DFT results

Task: estimate the GGA-PBEsol result for Ru₄Al₃B₂ [P4/mmm].
Answer: density of states within about 0.4 eV of the Fermi level 0.292 states/eV per atom

Task: estimate the r2SCAN+SOC result for v_Ca (q = 0) (site 2 of 4) in Ca₇Sn₂GeN₂ [Cmmm] (supercell of 24 atoms).
Answer: density of states within about 0.4 eV of the Fermi level 0.329 states/eV per atom

Task: estimate the AM05 result for Cr_Sn in IrSn₂ [Fm-3m] (1 of 16 replaced).
Answer: density of states within about 0.4 eV of the Fermi level 0.466 states/eV per atom, spin polarisation near the Fermi level 5.75 %, net spin moment of the cell 2.453 μB and largest spin moment on one atom 2.949 μB

Q: What does PET-OMat-S (machine-learned potential) give for Co5Si3 [Cmmm]?
A: The shear modulus (Hill average) is 119.6 GPa, the Young's modulus (Hill average) is 304.2 GPa, the highest zone-centre vibration of the computed cell is 456.4 cm⁻¹, the Poisson's ratio (Hill average) is 0.272, the longitudinal speed of sound in a polycrystal is 7.168 km/s and the transverse speed of sound in a polycrystal is 4.012 km/s.

Task: estimate the HSEsol result for the (100) ThZn₄ surface [I4/mmm] (6.3-Å-thick slab) (remark: doubtful: it includes the strain energy of another functional's geometry).
Answer: surface energy 1.59 J/m²

Q: What does HSE give for a (001) film of Ni₂AuCu₈ (roughly 11 angstroms thick, using the ordered phase's crystallographic axes, outermost copper atoms replaced by platinum)?
A: The work function is 4.66 eV.

Task: estimate the HSE result for BaBiS₂F [P4/nmm].
Answer: formation energy -1.86 eV per atom

Task: estimate the r2SCAN+rVV10 result for VNi₁₂Sb₃ [P4/mmm].
Answer: formation energy -0.13 eV per atom

Task: estimate the r²SCAN result for Sr₂HfBiO₆ [C2/m].
Answer: volume 14.6 Å³ per atom

Task: estimate the GGA-PBEsol result for GdFe₂B₂ [I4/mmm].
Answer: density of states within about 0.4 eV of the Fermi level 0.798 states/eV per atom, spin polarisation near the Fermi level -31.76 % and largest spin moment on one atom 6.986 μB

Task: estimate the r²SCAN result for the (100) Ca₂PtO₄ surface [Pbam] (14.3-Å-thick slab).
Answer: electron affinity 3.59 eV

Q: What does sX-LDA give for BeZnS₂ [Pmn2₁]?
A: The volume is 16.6 Å³ per atom.

Q: What does r2SCAN+SOC give for In_Rh (q = 0) in Y₃Rh₃In₂ [P6₃/mcm] (supercell of 32 atoms)?
A: The density of states within about 0.4 eV of the Fermi level is 0.608 states/eV per atom.

Q: What does HISS give for a neutral Cl vacancy in a sheet of ZrBrCl (36-atom cell)?
A: The ionization potential is 4.50 eV.

Q: What does MACE-MPA-0+D3(BJ) (machine-learned potential) give for the (010) surface of CdZn4Se4Te [Imm2] (8.2 Å film)?
A: The surface energy is 0.48 J/m².

Q: What does PET-OMat-S (machine-learned potential) give for Se_Sb (next to 4 Ga) in Ga₃Al₂P₃Sb₂ [R3m] (1 of 8 replaced)?
A: The substitution energy is -0.78 eV.